DFT results

When the (0001) surface of SnO2 (P3121) (10.4 Å film) is calculated with LDA, the E_vac − E_CBM is 5.79 eV. When SnO2 (rutile, P42/mnm) is measured, the electron affinity is 4.5 eV (approximate, from conduction band minimum versus vacuum).